Calculated properties

HSE06 (relaxed in HSE06) run on interstitial H in amorphous InGaZnO₄ (cooling rate of 3 × 10¹² K/s), E_F at the CBM, referenced to ½H₂ (remark: a learned potential made the glass; the activation energy is too high, to judge by measurements) finished: spread (σ) between samples of the lowest formation energy plus long-range migration barrier, charge +1 = 0.10 eV
rev-vdW-DF2 run on bilayer of BiTeI (Te-Bi-I from the bottom) on BiTeI (I-Bi-Te from the bottom) in AcB CaB stacking, sites labeled bottom to top, uppercase for anions and lowercase for cations (remark: not checked against measurements) finished: electrostatic potential of the top vacuum region relative to the bottom one = -50.4 mV, rigid-layer shear (C) mode frequency = 14.0 cm-1, rigid-layer breathing mode frequency = 22.6 cm-1, change in average atomic-site electrostatic potential from the bottom layer to the top layer = -47.3 mV
HSE run on HfO2 (space group Pca21), W on Hf's site, net spin 3 μB at charge -1 and 2 μB at charge -2 (remark: one charge is never the lowest (negative U)) finished: transition level ε(-2/-1) measured from the VBM = 5.26 eV, transition level ε(-2/-1) measured down from the CBM = 0.83 eV
r²SCAN molecular dynamics run on Mo(110) with 0.5 ML O in threefold hollows, (2×1), recoil ejection of Mo from the surface, outward kick perpendicular to the surface on the Mo atom (10 Mo-Mo plus 2 Mo-O surface bonds, 1.12 Å below the top atom), 1.12 nm² supercell at 0 K, one trajectory after 11.75 eV recoil finished: magnetisation integrated within the Mo's atomic spheres at t = 10.6 fs = 0.00 Bohr magnetons, magnetisation integrated within the Mo's atomic spheres at t = 23.12 fs = 1.69 Bohr magnetons, magnetisation integrated within the Mo's atomic spheres at t = 36.78 fs = 2.82 Bohr magnetons, magnetisation integrated within the Mo's atomic spheres at t = 49.12 fs = 3.36 Bohr magnetons, magnetisation integrated within the Mo's atomic spheres at t = 65.78 fs = 3.84 Bohr magnetons, magnetisation integrated within the Mo's atomic spheres at t = 83.78 fs = 4.07 Bohr magnetons